| Crystal | Space group | System | Functional | Remark | Result |
|---|---|---|---|---|---|
| monoclinic HfO2 | P21/c | La on Hf's site next to Ta on Hf's site, charge -1, spin 1/2, about C1 symmetry, nucleus: Hf with 7 O at 2.04 to 2.24 Å, 3.5 Å from the atom with the most spin | DD-PBE0 on HSE06 geometries | hardly checked against measurements for such a metal; the isotropic part lacks core polarization | isotropic ¹⁷⁷Hf hyperfine coupling a 5.75 MHz; axial ¹⁷⁷Hf hyperfine coupling b (A∥ = a + 2b) -0.23 MHz |
| α-cristobalite SiO2(101) with a single-silanol density of 4.9 nm⁻² | - | reaction O-H* + Sn(OMe)4 → O-Sn(OMe)3* + MeOH (first ligand exchange), simulation cell of area 1.63 nm² | r2SCAN+rVV10 | - | highest occupied level of the slab (before the step, relative to vacuum) -8.31 eV; lowest unoccupied level of the slab (before the step, relative to vacuum) -1.60 eV; change in the cell's outward dipole (at the transition state, from the surface before the step) 0.32 e Å |